DFT results

| Crystal | Symmetry | System | Functional | Result |
|---|---|---|---|---|
| orthorhombic ordered Cs₀.₂₅Rb₀.₇₅Sr₀.₅Ca₀.₅As | Fmm2 | - | r²SCAN | mean nearest-neighbour distance of Cs 3.553 Å |
| tetragonal Cs₂MoOBr₅ | I4mm | biaxially strained by +1.5% in the (001) plane | PBEsol+U | magnetic moment 0.11 μB per atom |